DFT results

When Zr2AgAl (P4/mmm) is calculated with r2SCAN, the in-plane ρλ product is 8.732 10⁻¹⁶ Ω m² and the ρ0λ along c is 23.14 10⁻¹⁶ Ω m².

When MgCdHg2Se4 (P3m1) is calculated with PBEsol, the computed electronic band gap is 0.00 eV.

When Cd2ZnRh6Ba3 (C2/m, no. 12) is calculated with PET-OMat-S (machine-learned potential), the volume per atom is 25.9 Å^3/atom.

We ran HSE06 on Pd2VNb (P4/mmm, no. 123) (at the lattice parameters of TaNbPd2) and found that its lowest Γ-point phonon frequency excluding acoustic modes (imaginary reported as negative) is 81.28 cm⁻¹.

We ran HSE06+D3 on VNO5 (P4/nmm, no. 129) and found that its computed electronic band gap is 2.77 eV.

When SnZr2 (I4/mmm, no. 139) is calculated with PET-OMat-S (machine-learned potential), the compression modulus is 99 GPa.

We ran r2SCAN+D3(BJ)-ATM+SOC on ZrTe2 (R-3m, no. 166) (external pressure of 1.5 GPa) and found that its D(E) averaged from about 0.2 eV below to about 0.2 eV above EF is 0.252 states/eV per atom and its mean Fermi velocity ⟨vF⟩ is 4.915 10⁵ m/s.

We ran HSE06 on Ta2GeSi3 (P4/nmm, no. 129) and found that its D(E) averaged from about 0.4 eV below to about 0.4 eV above EF is 0.231 states/eV per atom.

When K3CsS2 (P-4m2, no. 115) is calculated with r2SCAN (remark: without LO-TO splitting), the highest phonon wavenumber at q = 0 (without LO–TO splitting) is 185 cm⁻¹.

We ran PBEsol on Mg5PbSe6 (C2/m, no. 12) and found that its polycrystalline transverse sound velocity is 2.687 km s⁻¹ and its Debye temperature ΘD from the average sound velocity is 318.3 K.

We ran PBEsol on SnFe2Si3 (I4mm, no. 107) and found that its formation energy is -0.27 eV atom⁻¹.

When Mn2LaSbAs (Cmcm, no. 63) is calculated with PET-OMat-S (machine-learned potential) (remark: doubtful: it relaxed to a cell whose proportions differ from the given one's by over 8%), the lowest Γ-point phonon frequency excluding acoustic modes (imaginary reported as negative) is 74.23 cm⁻¹.

When CdSbP (C2, no. 5) (+1.5% [100] uniaxial strain, lateral dimensions fixed) is calculated with PBEsol, the strain energy is 1.312 meV atom⁻¹ and the longitudinal stress in uniaxial tension (+) or compression (−) is 1.077 GPa.

When Zr3HfC (Pm-3m, no. 221) (at the lattice parameters of HfZr3O) is calculated with LDA, the D(E) averaged from about 0.2 eV below to about 0.2 eV above EF is 1.073 states/eV per atom.

When Nb3Ta3C4 (Amm2, no. 38) is calculated with mBEEF, the D(E) averaged from about 0.4 eV below to about 0.4 eV above EF is 0.401 states/eV per atom and the Nb3C2–Ta3C2 mixing energy (P4/mbm endmembers as reference) is 4.080 meV atom⁻¹.

We ran LDA on SnCdAgCuS4 (I-4, no. 82) (remark: without LO-TO splitting) and found that its highest phonon wavenumber at q = 0 (without LO–TO splitting) is 334 cm⁻¹.